Calculated properties

We ran r²SCAN+rVV10 on the etch step (*O)SiF3 + HBr(g) → *OH + SiBrF3(g) (HBr breaking the last Si-O back bond; once the site has reacted with 2 HF) on amorphous SiO2 with 4.1 OH per nm² (at the Si that starts bonded to F at 1.56, F at 1.57, F at 1.57 and O at 1.60 Å, whose 1.60 Å bond breaks, 1.45 nm² cell) (remark: one patch of a glass that a learned potential made; one site of one small amorphous model; the surface is metastable, as it has a lower form) and found that its highest occupied level of the slab relative to the vacuum level before reaction is -8.19 eV, its slab LUMO energy vs. vacuum before the reaction step is -1.76 eV and its transition-state shift in the cell's outward dipole moment, referenced to the surface before the step is -0.40 e Å.

When the etch step (*N)2(*NH)Si(OCH3) + HF(g) → (*N)2(*NH)SiF + CH3OH(g) (HF replacing OCH3) on β-Si3N4(0001) with a mixed termination of 6.0 NH2 nm⁻² and 6.0 NH nm⁻² (1.50 nm² cell) is calculated with r²SCAN+rVV10, the highest occupied level of the slab relative to the vacuum level before reaction is -4.30 eV, the slab LUMO energy vs. vacuum before the reaction step is -0.53 eV and the transition-state shift in the cell's outward dipole moment, referenced to the surface before the step is 0.16 e Å.

When the etch step (*Si)SiCl3 + HCl(g) → *SiH + SiCl4(g) (HCl breaking the last Si-Si back bond; once the site has reacted with 2 HCl) on hydrogen-terminated silicon (110) with one Si-H bond per top-layer atom (1.25 nm² cell) is calculated with r²SCAN+rVV10 (remark: its k-points omit Γ, so the gap may be too wide), the highest occupied level of the slab relative to the vacuum level before reaction is -5.80 eV and the slab LUMO energy vs. vacuum before the reaction step is -4.13 eV.

When the reaction SiMe3(NMe2) → SiMe3* + NMe2* (dissociative adsorption) on non-crystalline Al2O3 with an adsorbate-free surface (1.11 nm² cell) is calculated with r²SCAN+rVV10 (remark: one patch of a glass that a learned potential made), the highest occupied level of the slab relative to the vacuum level before the reaction is -7.20 eV, the energy of the slab's lowest unoccupied state relative to the vacuum level before reaction is -2.90 eV and the Δμ_z per cell at the TS relative to the surface before reaction (z along the outward normal) is 0.25 e Å.

When hydroxylated monoclinic ZrO2(-111), with 4.5 bridging OH per nm², after replacing 3.0 OH per nm² by Br (1.33 nm² cell) is calculated with HSE06//r²SCAN+rVV10, the energy of the slab's highest occupied electronic state, with the vacuum level at zero is -7.41 eV and the lowest empty electronic level of the slab, measured from vacuum is -2.99 eV.

When the etch step (*Ge)(*GeH)2GeF + HF(g) + H2O(g) → (*Ge)(*GeH)GeF2 + *GeH2 + H2O(g) (HF breaking the Ge-Ge chain bond, with H2O as the proton's relay) on hydrogen-terminated germanium (110) with one Ge-H bond per top-layer atom (1.36 nm² cell) is calculated with r²SCAN+rVV10 (remark: its k-points omit Γ, so the gap may be too wide), the highest occupied level of the slab relative to the vacuum level before reaction is -5.18 eV, the slab LUMO energy vs. vacuum before the reaction step is -3.05 eV and the vacuum-aligned highest occupied level of the product slab, free of gaseous products is -5.28 eV.

We ran r²SCAN+rVV10 on the etch step (*Ge)(*GeH)(*Si)SiF + HF(g) + H2O(g) → (*Ge)(*GeH)SiF2 + *SiH + H2O(g) (HF breaking the Si-Si back bond, with H2O as the proton's relay) on H-terminated Si0.5Ge0.5(100)-(2×1) with one H per dimer atom (at the Si that starts bonded to F at 1.61, Si at 2.36, Ge at 2.40 and Ge at 2.46 Å, whose 2.36 Å bond breaks, 1.22 nm² cell) (remark: its k-points omit Γ, so the gap may be too wide; one random arrangement of the alloy) and found that its highest occupied level of the slab relative to the vacuum level before reaction is -5.23 eV, its slab LUMO energy vs. vacuum before the reaction step is -3.60 eV, its vacuum-aligned highest occupied level of the product slab, free of gaseous products is -5.37 eV and its lowest unoccupied energy level of the slab relative to vacuum after the reaction step and removal of any gaseous product is -3.61 eV.

We ran HSE06//r²SCAN+rVV10 on the (-111) surface of monoclinic HfO2, bare at first, after ligand exchange of 0.8 O per nm² at a ratio of 2 Cl per O (1.31 nm² cell) and found that its energy of the slab's highest occupied electronic state, with the vacuum level at zero is -7.83 eV and its lowest empty electronic level of the slab, measured from vacuum is -2.27 eV.

We ran r²SCAN+rVV10 on the reaction BCl3 → BCl2* + Cl* (dissociative adsorption) on bare amorphous InGaZnO4 (1.16 nm² cell) (remark: one patch of a glass that a learned potential made) and found that its highest occupied level of the slab relative to the vacuum level before the reaction is -7.24 eV, its energy of the slab's lowest unoccupied state relative to the vacuum level before reaction is -5.32 eV and its change in the cell's outward dipole (with the products adsorbed, from the surface before the step) is -0.10 e Å.